Simulation summary

Calculations on the etch reaction LaF3(s) + 3 H(Me2amd)(g) → La(Me2amd)3(g) + 3 HF(g) (Me2amd = N,N'-dimethylacetamidinate) of LaF3(s) (P-3c1) with ωB97M-V//r2SCAN+rVV10 (remark: only r2SCAN+rVV10 has a lab check's verdict) yield a total reaction energy per atom removed of 6.40 eV.